First-principles data

We ran PBEsol on rescaled r²SCAN geometries on a freestanding 2.32 nm thick membrane with (0001) surface orientation, made of Ti in No. 194 (10-atomic-layer-thick film) (remark: functionals differ widely on its moments) and found that its maximum atomic magnetic moment is 0.12 μ_B, its min. on-site moment μ$_{min}$ (negative if antiparallel to μ$_{max}$) is -0.02 μ_B and its net magnetic moment per 10-atom cell (sum of atomic moments) is 0.20 μ_B.
When a free-standing 1.21 nm thick (100) film of Ni in Fm-3m (7 atomic layers) is calculated with PBEsol, the maximum atomic magnetic moment is 0.72 μ_B, the min. on-site moment μ$_{min}$ (negative if antiparallel to μ$_{max}$) is 0.61 μ_B and the net magnetic moment per 7-atom cell (sum of atomic moments) is 4.63 μ_B.
We ran r2SCAN on cleavage along a (100) plane doped with Mn at Ti sites in NTi in No. 225 (Mn at 2.79 atoms per nm² = 1 per 4 primitive cells of the plane, no net charge, fracture between atomic planes spaced 2.12 Å, Ti+N-terminated on both sides) and found that its maximum local magnetic moment at a rigid opening of 2.2 Å is 3.92 μ_B and its maximum atomic moment m$_{max}$ in the large-separation limit of rigid cleavage is 3.93 μ_B.
We ran RPBE on rescaled PBEsol geometries on a freestanding 2.98 nm thick membrane with (10-10) surface orientation, made of Co in No. 194 (slab of 28 atomic layers cleaved to leave Co 0.71 Å above the underlying plane on each face) (remark: a lower magnetic state may have been missed) and found that its maximum atomic magnetic moment is 1.82 μ_B, its min. on-site moment μ$_{min}$ (negative if antiparallel to μ$_{max}$) is 1.65 μ_B and its net magnetic moment per 28-atom cell (sum of atomic moments) is 46.84 μ_B.
When a freestanding nanowire (growth direction [100], diameter 0.83 nm) of AlOs in No. 221 (12 atoms per unit cell, composition Al$_{6}$Os$_{6}$) is calculated with RPBE on rescaled r²SCAN geometries (remark: functionals differ widely on its moments; its moments gain little, and may vanish with more k-points), the maximum atomic magnetic moment is 0.00 μ_B.
When a freestanding nanowire (growth direction [100], diameter 1.52 nm) of AlSc in No. 221 (32 atoms per unit cell, composition Al$_{16}$Sc$_{16}$) is calculated with RPBE on rescaled r²SCAN geometries, the maximum atomic magnetic moment is 0.15 μ_B, the min. on-site moment μ$_{min}$ (negative if antiparallel to μ$_{max}$) is 0.00 μ_B and the net magnetic moment per 32-atom cell (sum of atomic moments) is 0.62 μ_B.
When a free-standing 0.75 nm diameter [001] nanowire of Al3Ti in I4/mmm (D022 structure, 24 atoms per repeat, as Al18Ti6) is calculated with PBEsol on rescaled r²SCAN geometries (remark: partly reconstructed from the ideal cut), the maximum atomic magnetic moment is 0.99 μ_B, the min. on-site moment μ$_{min}$ (negative if antiparallel to μ$_{max}$) is -0.96 μ_B and the net magnetic moment per 24-atom cell (sum of atomic moments) is 1.46 μ_B.
When a freestanding 3.03 nm thick membrane with (10-10) surface orientation, made of CW in No. 187 (C-terminated upper face, dissimilar lower face, 24 atomic layers) is calculated with RPBE on rescaled r²SCAN geometries (remark: functionals differ widely on its moments), the maximum atomic magnetic moment is 0.07 μ_B, the min. on-site moment μ$_{min}$ (negative if antiparallel to μ$_{max}$) is 0.00 μ_B and the net magnetic moment per 24-atom cell (sum of atomic moments) is 0.08 μ_B.
We ran RPBE on rescaled r²SCAN geometries on a free-standing 1.5 nm thick (100) film of Nb3Al in Pm-3n (11 atomic layers, both faces Al/Nb-terminated) (remark: functionals differ widely on its moments) and found that its maximum atomic magnetic moment is 0.00 μ_B.
We ran PBEsol on rescaled r²SCAN geometries on a free-standing 0.42 nm diameter [111] nanowire of Mo3Al in Pm-3n (8 atoms per repeat, as Al2Mo6) (remark: partly reconstructed from the ideal cut) and found that its maximum atomic magnetic moment is 0.49 μ_B, its min. on-site moment μ$_{min}$ (negative if antiparallel to μ$_{max}$) is -0.13 μ_B and its net magnetic moment per 8-atom cell (sum of atomic moments) is 1.28 μ_B.
When a freestanding 2.93 nm thick membrane with (001) surface orientation, made of AsTa in No. 109 (Ta-terminated upper face, dissimilar lower face, 20 atomic layers) is calculated with PBEsol on rescaled r²SCAN geometries, the maximum atomic magnetic moment is 0.50 μ_B, the min. on-site moment μ$_{min}$ (negative if antiparallel to μ$_{max}$) is 0.00 μ_B and the net magnetic moment per 20-atom cell (sum of atomic moments) is 0.52 μ_B.
When a freestanding 1.13 nm thick membrane with (112) surface orientation, made of AsNb in No. 109 (10 atomic planes, different top and bottom terminations (top: Nb), ordered array of 3.2 N adatoms per nm² on the upper surface) is calculated with r2SCAN (remark: magnetic here, unlike the bulk, perhaps spuriously; functionals differ widely on its moments), the maximum atomic magnetic moment is 0.67 μ_B, the min. on-site moment μ$_{min}$ (negative if antiparallel to μ$_{max}$) is -0.15 μ_B and the net magnetic moment per 21-atom cell (sum of atomic moments) is 0.92 μ_B.
We ran r2SCAN on cleavage on the (100) plane of TaP in I41md (NbAs-type structure, a cut that shares one atomic plane's atoms between the two sides, with P outermost on one side and Ta and P on the other) (remark: r2SCAN probably overstates the clean faces' magnetism) and found that its maximum local magnetic moment at a rigid opening of 1.9 Å is 0.31 μ_B, its maximum local magnetic moment at a rigid opening of 2.6 Å is 0.45 μ_B, its maximum local magnetic moment at a rigid opening of 3.6 Å is 0.48 μ_B and its maximum atomic moment m$_{max}$ in the large-separation limit of rigid cleavage is 0.50 μ_B.